DFT results

Ba5 Ca1 (P-62m), (10-10) surface plane, 6.4 Å film by r2SCAN+SOC (remark: doubtful: the cells may differ in a second way, such as a distortion that only some of them made, so their differences needn't come from the stated change) => work function 2.35 eV
Ba3 Ga2 (C2/c), (110) surface plane, 12.3 Å film by optPBE-vdW => work function 2.57 eV
Ba2PdGe, (11-20) film, about 9 Å thick (on the ordered crystal's own axes) by r²SCAN => work function 2.62 eV
Ni4 Pd1, thin (110)-oriented layer, about 9 Å thick ({100} on the underlying cubic axes), with Fe for the outermost Pd by GGA-PBEsol => work function 4.86 eV
Hf1 Pd2 Sn1, thin (110)-oriented layer, about 9 Å thick, with Mg for the outermost Hf by GGA-PBEsol => work function 4.43 eV
HfZr4Ag (P4/mmm), (110) surface, 4.4 Å film by HSE => work function 3.88 eV
Al1 Ca1 Pt1 (P4/nmm), (100) surface plane, 10.5 Å film by HSE => work function 3.48 eV
Ba1 Cu1 Sn2 (Cmcm), (001) surface plane, 6.9 Å film by DFT-LDA => work function 3.82 eV
Ca1 Mg1 Pd1 (Pnma), (001) surface plane, 12.6 Å film by r²SCAN => work function 2.81 eV
As1 Ba1 Ga1 Rh2 (I4mm), (100) surface plane, 4.2 Å film by GGA-PBEsol => work function 4.48 eV
Si2 V2 W1 (P4/mbm), (100) surface plane, 19.3 Å film by r²SCAN => work function 4.71 eV
Cr1 Ir5, thin (10-10)-oriented layer, about 12 Å thick ({11-20} on the underlying hexagonal axes), with Rh for the outermost Ir by DFT-LDA => work function 4.55 eV
Hf2Zr3C5 (C2/m), (100) surface, 9.5 Å film by HSE => work function 3.49 eV
Ce1 Pt1 Si1 (I4$_1$md), (100) surface plane, 4.1 Å film by GAM => work function 2.76 eV
La2 Pd2 Rh1 Sn3 Y1 (Amm2), (010) surface plane, 19.6 Å film by HISS => work function 2.60 eV
BaCa (P4/nmm), (100) surface, 9.3 Å film by r²SCAN => work function 2.49 eV